Computed values

At the a collision-limit estimate on ωB97M-V//PBE0-D3(BJ) level, the gas-phase reaction ScCp2H → ScCp2 + H (remark: not checked against measurements) shows a log10 of an upper bound on the high-pressure rate constant in s⁻¹ (200 °C) of -14.4, a log10 of an upper bound on the high-pressure rate constant in s⁻¹ (300 °C) of -9.0 and a log10 of an upper bound on the high-pressure rate constant in s⁻¹ (400 °C) of -5.2.
At the RPBE//rev-vdW-DF2 level, *CHC → *C2 + *H over Mo(111) (remark: not checked against measurements) shows a reaction energy (each species adsorbed separately) of -0.32 eV.
According to transition-state theory on RPBE//r2SCAN+rVV10, the etch step *ReCl3 + *Cl → ReCl4(g) (the Re is an adatom, and takes Cl from the terrace) on Re(0001) with a terrace Cl density of 5.7 per nm² (1.05 nm² cell) (remark: not checked against measurements; the products lie above the transition state) has a log10 of the rate constant of crossing the barrier in s⁻¹ (25 °C) of 8.8, a log10 of the rate constant of crossing the barrier in s⁻¹ (250 °C) of 10.4 and a log10 of the rate constant of crossing the barrier in s⁻¹ (600 °C) of 11.3.
At the RPBE//rev-vdW-DF2 level, CH3NCH2 adsorbed on Si-terminated hexagonal MoSi2(10-11) (remark: the same calculation in rev-vdW-DF2 missed its lab check on binding energies) shows a harmonic free energy of adsorption at 10 Pa (200 °C) of 0.49 eV, a harmonic free energy of adsorption at 10 Pa (300 °C) of 0.77 eV and a harmonic free energy of adsorption at 10 Pa (400 °C) of 1.05 eV.
According to LAK ΔSCF on r2SCAN geometries, an O atom (of a hydroxyl; neighbours Zn at 2.07 Å (which has 5 O), In at 2.09 Å (4 O); H at 0.968 Å; 0.97 Å from the defect) at an O vacancy holding two H (charge +2; as one H on metal and a hydroxyl; the missing O was bonded to 2 In, 1 Ga and 1 Zn; nearest metals Zn at 2.0 Å, Ga at 2.1 Å, In at 2.6 Å, In at 2.7 Å and Ga at 3.3 Å) in InGaZnO₄ in a low-density amorphous state at 4.75 g/cm³ (remark: a learned potential made the glass; without the cell's charged background, about 0.2 eV higher per unit of positive charge) has a core-level O 1s binding-energy shift (relative to its element's mean in the defect-free film) of 2.02 eV.
At the RPBE//rev-vdW-DF2 level, cyclo[C(CH₂CH₃)CH₂CH₂CH₂CH](ads) on CoSi₂(111), Si-terminated (remark: the same calculation in rev-vdW-DF2 missed its lab check) shows an adsorption energy (negative if bound) of 0.31 eV and a formation energy (against CH4(g) and H2(g)) of 7.11 eV.
According to one-shot HSE06 on r2SCAN+rVV10 orbitals and geometries, an unsupported 6-cation-layer (100) slab cleaved from ferroelectric o-Hf₀.₅Zr₀.₅O₂ (Pca21) (polar axis c, Hf and Zr in alternate planes, with 2 × (O replaced by 2 F) on each face per 26 Å² cell) (remark: this method missed its lab check; the k-mesh can miss a band edge) has an ionisation energy (from the bulk band edge, polarization's positive face) of 10.10 eV and an ionisation energy (from the bulk band edge, polarization's negative face) of 10.22 eV.
At the PBE0-D3(BJ)/SMD//B3LYP-D4 level, the aqueous cleavage of the Si-O bond of Si(OH)2F-OSiH3 (a cluster model of SiO2) by water (helped by acetic acid) (3 further explicit waters, etchant at 1 mol/L, associative path) (remark: this method missed its lab check) shows a Gibbs energy of the fourth transition state relative to the separated reactants (Si-O breaks, 25 °C) of 56.8 kJ/mol and a Gibbs energy of the product complex relative to the separated reactants (25 °C) of 16.5 kJ/mol.
According to HSE06-D3(BJ)//r2SCAN+rVV10, the etch step (*NH)(*O)2SiF + HF(g) → (*NH)(*O)SiF2 + *OH (HF breaking the Si-O back bond; NH in place of one of the site's O neighbours) on α-cristobalite SiO2(101) with 4.9 single silanols per nm² (1.63 nm² cell) (remark: r2SCAN+rVV10 missed its lab check on barriers) has an activation barrier (from the adsorbed state) of 1.57 eV, a transition-state energy (relative to the separated reactants) of 0.94 eV and a reverse barrier of 0.51 eV.
At the r2SCAN level, an O atom (bonded to 3 In and 1 Ga; 2.63 Å from the defect) at interstitial H (charge +1; as a hydroxyl; nearest metals Ga at 2.5 Å, Ga at 2.6 Å, Ga at 2.6 Å, In at 2.8 Å and In at 2.9 Å) in amorphous In-Ga oxide (In:Ga = 2:1) (remark: not checked against measurements; a learned potential made the glass; without the cell's charged background, about 0.2 eV higher per unit of positive charge; with the core hole its sign may differ) shows an initial-state O 1s binding-energy shift (relative to its element's mean in the defect-free film) of 0.12 eV and an initial-state O 1s binding-energy shift (relative to the same atom without the defect) of 0.00 eV.
At the r2SCAN level, the 180° domain wall on (11-20) in wurtzite AlN (the armchair inversion boundary) (remark: not checked against measurements) shows a wall energy of 284.7 mJ/m², a barrier for the whole wall to move one step of 305.6 mJ/m² and a change in polarization across the wall of 269.3 μC/cm².
According to rev-vdW-DF2, Ta(NH2)Cl2 adsorbed on N-terminated ε-TaN(10-11) (remark: this method missed its lab check) has a formation energy (against Ta(s), HCl(g), NH3(g) and H2(g)) of -5.25 eV.
According to HSE06, interstitial C in β-SiC (3C polytype, charge 0, spin 1, about D2d symmetry, nucleus: Si with 4 C at 1.88 to 1.90 Å, 3.05 Å from the atom with the most spin, mean of 4 alike) (remark: the isotropic part lacks core polarization) has an isotropic ²⁹Si hyperfine coupling a of -4.00 MHz and an axial ²⁹Si hyperfine coupling b (A∥ = a + 2b) of -0.39 MHz.
At the ωB97M-V/SMD//B3LYP-D4 with no outer waters level, [Au(C₂H₃N₃)(H₂O)₃]3+ in water (square planar, singlet, ligand bound by 1 ring N, protonated at ring N; ligand, in any protonation state: 1,2,4-triazole) shows an intrinsic atomic orbital charge on Au of 1.57 e, an intrinsic atomic orbital charge on the 1,2,4-triazole ligand of 0.53 e, a mean intrinsic atomic orbital charge per water ligand of 0.30 e and an intrinsic atomic orbital charge on the most positive H of 0.483 e.
According to HSE06, a Zn atom occupying an Y lattice site in bixbyite Y₂O₃ (on the 24d site with 6 O neighbours at a mean 2.28 Å) (remark: the carriers may be the host's own; a charge may not be stable; the host's gap may be too narrow; not checked against measurements) has a transition level above valence band (-1/-3) of 5.34 eV and a transition level below conduction band (-1/-3) of 0.32 eV.
At the LC-ωPBE-D3(BJ)/SMD//B3LYP-D4 level, the reaction of F⁻ with the Ge(GeH₃)₂(OH)–H cluster model of Ge that breaks the Ge–H bond in water (3 further explicit waters, etchant at 1 mol/L, direct path with no adduct) (remark: this method missed its lab check) shows a Gibbs energy of the reactant complex relative to the separated reactants (25 °C) of 28.6 kJ/mol, a Gibbs energy of the intermediate relative to the separated reactants (with the bond broken and a new group on the center, 25 °C) of 151.3 kJ/mol, a Gibbs energy of the second transition state relative to the separated reactants (H transfer, 25 °C) of 151.0 kJ/mol and a Gibbs energy of the product complex relative to the separated reactants (25 °C) of 44.8 kJ/mol.